AgCuHgSnSe4 [I-4] by r2SCAN+rVV10 -> shear modulus 15 GPa, modulus of elasticity 42 GPa
Cd5TeSe4 [P3m1], (11-20) surface by r2SCAN+rVV10 -> E_vac − E_VBM 5.7 eV
orthorhombic In4 Li1 Sr1 [Cmcm] by r2SCAN+rVV10 -> incompressibility 39 GPa
orthorhombic Al1 Ca2 Pt2 [Fdd2] by r²SCAN -> net spin moment 0.0 μB per atom